{"compound": "Ba4CeIr3O12", "space_group": "C2/m", "method": "DFT-r2SCAN", "per-atom electron population of the occupied Ir(5d) states": 6.6, "EF-referenced center of mass of the occupied Ir 5d partial DOS [eV]": -3.83, "per-atom electron population of the occupied O(2p) states": 4.9, "EF-referenced center of mass of the occupied O 2p partial DOS [eV]": -3.78}
{"compound": "C9H10HoN3O9", "space_group": "P-1", "method": "r2SCAN+rVV10 shifted to the HSE06 gap", "remark": "4f levels left out", "energy at which direct absorption first reaches 1 per micrometre [eV]": 4.29, "theoretical absorption onset energy minus bandgap [eV]": 0.03, "energy at which direct absorption first reaches 10 per micrometre [eV]": 4.32, "direct-transition absorption coefficient α(589 nm) [per μm]": 0.00, "theoretical maximum power conversion efficiency of a 0.5 μm thick solar cell from direct absorption [%]": 0.0}
{"compound": "Ta3Ru", "space_group": "P4/mmm", "method": "DFT-r2SCAN", "ε2^inter(0.5 eV)": 69, "ε2^inter(0.75 eV)": 56, "ε2^inter(1 eV)": 47, "ε2^inter(1.25 eV)": 37, "ε2^inter(1.5 eV)": 32, "ε2^inter(2 eV)": 22}
{"compound": "Mg30ZnCoO32", "space_group": "P4/mmm", "method": "r2SCAN+U", "per-atom electron population of the occupied Zn(3d) states": 9.9, "VBM-referenced center of mass of the occupied Zn 3d partial DOS [eV]": -4.99, "per-atom electron population of the occupied Co(3d) states": 7.2, "VBM-referenced center of mass of the occupied Co 3d partial DOS [eV]": -2.58, "per-atom electron population of the occupied O(2p) states": 5.5, "VBM-referenced center of mass of the occupied O 2p partial DOS [eV]": -2.85}